According to GGA-PBEsol, KCdI$_{2}$Br [P4/mmm] (remark: doubtful) has a density of states within about 0.2 eV of the Fermi energy of 0.031 states/eV per atom.
At the r²SCAN level, BAlPSb [Pmm2] shows a density of states within about 0.2 eV of the Fermi energy of 0.249 states/eV per atom and a mean Fermi speed of 5.350 10⁵ m/s.